Calculated properties

Formula & System & Theory & Remark & Result \\
\hline
α-quartz SiO2(0001) with 9.7 geminal silanols per nm² & etch step (*O)2Si(OH)2 + COF2(g) → (*O)2SiF(OH) + COF(OH)(g) (COF2 replacing OH), 1.44 nm² cell & ωB97M-V//r2SCAN+rVV10 with a CCSD(T) cluster correction & not checked against measurements & pre-reaction adsorption energy, negative for a bound state -0.32 eV; reaction energy from the separated reactants to the separated products -0.50 eV; ΔE_rxn (separated reactants → adsorbed products, before desorption) -1.24 eV; desorption energy of the volatile product 0.74 eV \\
Si(110), with one H on each top Si atom & etch step I(g) → I (on its neighbour Si), with the surface's Si-Si parted (the first reaction of I• near the Si-Si chain bond of (*Si)(*SiH)2SiI), 1.25 nm² cell & r2SCAN+rVV10 & not checked against measurements; without the halogen atom's spin-orbit coupling & pre-reaction adsorption energy, negative for a bound state -0.49 eV; ΔE from the separated reactants to the product -0.41 eV \\
Si0.5Ge0.5(100)-(2×1), with one H on each dimer atom & etch step (*Ge)(*GeH)(*Si)SiF + HF(g) → (*Ge)(*GeH)SiF2 + *SiH (HF breaking the Si-Si back bond), at the Si that starts bonded to F at 1.61, Si at 2.36, Ge at 2.40 and Ge at 2.46 Å, whose 2.36 Å bond breaks, 1.22 nm² cell & rev-vdW-DF2//r2SCAN+rVV10 & not checked against measurements; one random arrangement of the alloy & pre-reaction adsorption energy (negative = favorable) -0.35 eV; reaction energy ΔEr (product relative to isolated reactants) -0.85 eV \\